DFT results

| compound | space group | system | functional | remark | result | experimental value |
|---|---|---|---|---|---|---|
| α-tin | Fd-3m, cubic | substitutional silicon atom (Si(Sn)), substitution level 1/32 | DFT-r2SCAN | - | length of lattice vector a 6.531 Å; mean distance between the dopant and its 4 nearest neighbours 2.654 Å; per-atom volume change ΔV/V_0 -1.626 % | - |
| high-temperature clinoenstatite (magnesium metasilicate) | C2/c, monoclinic | nitrogen atom occupying an oxygen lattice site (N(O)) (3-fold site), 4.17% N-doped | DFT-PBEsol | - | length of lattice vector a 10.13 Å; unit-cell edge length b 8.771 Å; length of lattice vector c 5.316 Å; mean shortest interatomic distance from the doping site 1.689 Å; per-atom volume change ΔV/V_0 0.710 % | - |
| Sn3GeO8 | P2/m, monoclinic | indium atom occupying a tin lattice site (In(Sn)) (site 2 of 2), substitution level 1/6 | DFT-PBEsol | - | length of lattice vector a 4.691 Å; unit-cell edge length b 3.156 Å; length of lattice vector c 9.467 Å; mean distance between the dopant and its 6 nearest neighbours 2.130 Å; per-atom volume change ΔV/V_0 1.575 % | - |
| TiNbCo4 | F-43m | Mo substituting for Nb, 1 in 4 | DFT-PBE | - | length of lattice vector a 6.667 Å; mean distance between the dopant and its 16 nearest neighbours 2.775 Å; per-atom volume change ΔV/V_0 -0.657 % | - |
| Ti2Si3C5 | P3m1, trigonal | - | DFT-PBE | - | length of lattice vector a 3.186 Å; length of lattice vector c 13.20 Å | - |
| chalcopyrite silver gallium diselenide | I-42d, tetragonal | - | DFT-PBE | - | length of lattice vector a 6.046 Å; length of lattice vector c 11.26 Å; mass per unit volume 5.413 g cm⁻³; avg. NN distance r_NN 2.512 Å; mean nearest-neighbour (NN) distance of gallium for a coordination number of 4 2.461 Å | a = 5.985, c = 10.9 Å (chalcopyrite, 298 K), density = 5.84 g/cm³ (chalcopyrite, X-ray) |
| GeSb2S4 | R3m, rhombohedral | - | rev-vdW-DF2 | - | length of lattice vector a 3.864 Å; length of lattice vector c 37.65 Å | - |
| rock-salt SnSe | Fm-3m | Sb substituting for Sn, 1 in 16 | DFT-PBE | - | length of lattice vector a 6.062 Å; mean distance between the dopant and its 6 nearest neighbours 2.991 Å; per-atom volume change ΔV/V_0 0.294 % | - |
| indium gallium selenide InGaSe2 | Cm, monoclinic | - | PBE+D3(BJ) | - | length of lattice vector a 11.14 Å; unit-cell edge length b 3.967 Å; mass per unit volume 5.783 g cm⁻³; avg. NN distance r_NN 2.577 Å; cell angle beta (conventional cell) 109.8 deg; mean nearest-neighbour (NN) distance of gallium for a coordination number of 4 2.553 Å | - |
| 6R-calcium disilicide | R-3m, rhombohedral | sodium atom occupying a calcium lattice site (Na(Ca)), substitution level 1/8 | DFT-PBEsol | - | length of lattice vector a 3.841 Å; length of lattice vector c 30.16 Å; mean distance between the dopant and its 7 nearest neighbours 3.037 Å; per-atom volume change ΔV/V_0 0.507 % | - |
| TaMoS4 | P-6m2 | Sb substituting for Mo, 1 in 4 | PBE+D3(BJ) | - | length of lattice vector a 3.305 Å; length of lattice vector c 11.90 Å; mean distance between the dopant and its 6 nearest neighbours 2.564 Å; per-atom volume change ΔV/V_0 4.027 % | - |
| MoSTe | R3m, rhombohedral | arsenic atom occupying a sulfur lattice site (As(S)), 25% As-doped | r2SCAN+D3(BJ) | - | length of lattice vector a 3.395 Å; length of lattice vector c 18.92 Å; mean distance between the dopant and its 3 nearest neighbours 2.519 Å; per-atom volume change ΔV/V_0 -0.479 % | - |
| NbSnS2Se2 | P3m1, trigonal | nitrogen atom occupying a sulfur lattice site (N(S)) (next to 3 Nb), substitution level 1/8 | PBE+D3(BJ) | - | length of lattice vector a 3.572 Å; length of lattice vector c 11.78 Å; mean distance between the dopant and its 3 nearest neighbours 2.025 Å; per-atom volume change ΔV/V_0 -0.023 % | - |
| ZnGa6SiN8 | P-42m, tetragonal | - | DFT-PBEsol | - | length of lattice vector a 4.469 Å; length of lattice vector c 8.912 Å | - |
| indium gallium phosphide In4GaP5 | Imm2, orthorhombic | selenium atom occupying a phosphorus lattice site (Se(P)) (next to 4 In), 20% Se-doped | DFT-r2SCAN | - | length of lattice vector a 4.186 Å; unit-cell edge length b 21.11 Å; length of lattice vector c 5.853 Å; mean distance between the dopant and its 4 nearest neighbours 2.738 Å; per-atom volume change ΔV/V_0 5.352 % | - |
| HfZrSe2Te2 | P3m1, trigonal | - | PBE+D3(BJ) | - | length of lattice vector a 3.802 Å; length of lattice vector c 12.71 Å | - |
| calcium barium hafnium oxide CaBaHf2O6 | Amm2, orthorhombic | - | DFT-r2SCAN | - | length of lattice vector a 4.109 Å; unit-cell edge length b 8.139 Å; length of lattice vector c 8.313 Å; mass per unit volume 7.531 g cm⁻³; avg. NN distance r_NN 2.152 Å; mean nearest-neighbour (NN) distance of hafnium for a coordination number of 6 2.075 Å | - |
| HfC | I4/mmm | B substituting for C, under -0.8% of biaxial strain in the (001) plane, 1 in 16 | DFT-PBE | - | length of lattice vector a 3.260 Å; length of lattice vector c 4.677 Å; mean distance between the dopant and its 6 nearest neighbours 2.349 Å; per-atom volume change ΔV/V_0 0.306 % | - |
| Fe-Co-Ni compound Fe3Co2Ni | Cmmm, orthorhombic | - | DFT-PBEsol | - | length of lattice vector a 3.820 Å; unit-cell edge length b 11.47 Å; length of lattice vector c 3.039 Å; mass per unit volume 8.583 g cm⁻³; avg. NN distance r_NN 2.431 Å; shortest interatomic distance 2.422 Å | - |
| hafnium zirconium carbide HfZrC2 | P4/mmm, tetragonal | nitrogen atom occupying a carbon lattice site (N(C)) (next to 2 Hf and 4 Zr), substitution level 1/16 | DFT-r2SCAN | - | length of lattice vector a 3.300 Å; length of lattice vector c 4.666 Å; mean distance between the dopant and its 6 nearest neighbours 2.337 Å; per-atom volume change ΔV/V_0 -0.456 % | - |
| Ga6SeS5 | Cm, monoclinic | - | PBE+D3(BJ) | - | length of lattice vector a 15.64 Å; unit-cell edge length b 3.646 Å; length of lattice vector c 11.44 Å; mass per unit volume 4.083 g cm⁻³; avg. NN distance r_NN 2.369 Å; cell angle beta (conventional cell) 124.9 deg | - |
| In4Al4P4Sb3As | R3m, rhombohedral | - | DFT-PBE | - | length of lattice vector a 8.540 Å; length of lattice vector c 20.78 Å | - |
| elemental silver (Ag) | Fm-3m, cubic | substitutional palladium atom (Pd(Ag)), 12.5% Pd-doped | DFT-r2SCAN | - | length of lattice vector a 4.075 Å; mean distance between the dopant and its 12 nearest neighbours 2.881 Å; per-atom volume change ΔV/V_0 -2.091 % | - |
| NbVN2 | Pmm2 | Cr substituting for V, 1 in 8 | DFT-PBE | doubtful | length of lattice vector a 2.772 Å; unit-cell edge length b 2.865 Å; length of lattice vector c 4.935 Å; mean distance between the dopant and its 6 nearest neighbours 2.117 Å; per-atom volume change ΔV/V_0 -0.337 % | - |